Crystal	Case	Functional	Remark	Thermochemical onset at 0 K [eV]
gas-phase dissociative electron attachment e⁻ + Fe(dmbd)(CO)3 → Fe(dmbd)(CO)2⁻ + CO	dmbd: 2,3-dimethylbutadiene	PBE0-D3(BJ)//ωB97X-D3(BJ)	not checked against measurements; the double hybrid and the other functionals disagree	0.25
gas-phase dissociative ionization e⁻ + Se(NH2)(NHtBu) → Se(NHtBu) + NH2⁺ + 2 e⁻	-	B2GP-PLYP-D3(BJ)//ωB97X-D3(BJ)	not checked against measurements	13.22
gas-phase dissociative ionization e⁻ + BMe2(NiPr2) → BMe(NiPr2) + CH3⁺ + 2 e⁻	-	B2GP-PLYP-D3(BJ)//ωB97X-D3(BJ)	not checked against measurements	13.90
gas-phase dissociative ionization e⁻ + SnH(NMe2)2 → SnH(NMe2) + NMe2⁺ (rearranged) + 2 e⁻	-	ωB97M-V//ωB97X-D3(BJ)	not checked against measurements	6.72
gas-phase dissociative ionization e⁻ + Si(nBu)F3 → Si(nBu)F2 + F⁺ + 2 e⁻	-	CCSD(T)//ωB97X-D3(BJ)	not checked against measurements	24.45
the gas-phase dissociative ionization e⁻ + Mg(OH)(acac) → Mg(OH)⁺ + acac + 2 e⁻	acac: acetylacetonato	r²SCAN-D4//ωB97X-D3(BJ)	not checked against measurements	12.52
gas-phase ion-pair formation e⁻ + MoCl3(OEt) → MoCl3⁻ + OEt⁺ (rearranged) + e⁻	-	CCSD(T)//ωB97X-D3(BJ)	not checked against measurements	7.22
the gas-phase dissociative electron attachment e⁻ + BH2(NiPr2) → BH(NiPr2)⁻ + H	-	r²SCAN-D4//ωB97X-D3(BJ)	not checked against measurements	4.42